First-principles data

r2SCAN+rVV10 with HSE06 band edges run on interface between CuAu(101) and Li3PO4(010) (lithiophosphate type) finished: Schottky barrier Φn = 4.64 eV
r2SCAN+rVV10 with HSE06 band edges run on ScF3(110) covered by Ti5Se4(100) (remark: this method failed a lab check: a barrier's change between two metals on one substrate) finished: Schottky barrier Φn = 1.01 eV, Schottky barrier Φp = 7.78 eV
r2SCAN with HSE06 band edges run on TaNi2/AlN(000-1) contact (remark: this method failed its lab check) finished: Schottky barrier Φn = 2.35 eV, Schottky barrier Φp = 3.26 eV
hybrid DFT (HSE06) run on hydrogen at an interfacial interstitial position in the NiSi(101)/Si(111) contact, 1.95×10¹⁴ atoms/cm² (remark: an idealized interface; the same calculation in r2SCAN failed its lab check) finished: n-type Schottky barrier height = 0.82 eV, Schottky barrier height for holes = 0.34 eV
r2SCAN with HSE06 band edges run on TiSi on Si(111), with segregated C (remark: this method failed its lab check) finished: Schottky barrier Φn = 0.43 eV, Schottky barrier Φp = 0.69 eV
r2SCAN with HSE06 band edges run on TaIr3/β-Ga2O3(100) contact (remark: this method failed its lab check) finished: Schottky barrier Φn = 0.61 eV, Schottky barrier Φp = 3.57 eV
r2SCAN with HSE06 band edges run on Sn/InAs(110) contact (remark: this method failed a lab check: a barrier's change between two contacts on one III–V crystal; this method failed a lab check: a barrier's change between two nitrides or other such compounds on Si or Ge) finished: Schottky barrier Φn = -0.39 eV, Schottky barrier Φp = 0.64 eV
r2SCAN+rVV10 with HSE06 band edges run on Na(110) on ZrO2-ended BaZrO3(001) (cubic perovskite structure) finished: Schottky barrier Φn = -0.01 eV